Computed values

Calculations on Mg on Hf's site in HfO2 (space group Pca21) (charge -1, spin 1/2, about C1 symmetry, nucleus: Hf with 7 O at 2.02 to 2.24 Å, 2.24 Å from the atom with the most spin) with PBEsol on HSE06 geometries (remark: this charge is never the stable one; the electron may be partly the host's own; the isotropic part lacks core polarization) yield an isotropic hyperfine coupling constant of ¹⁷⁷Hf of -12.8 MHz and an axial part (A∥ − A$_{iso}$)/2 of the ¹⁷⁷Hf hyperfine tensor of 0.06 MHz.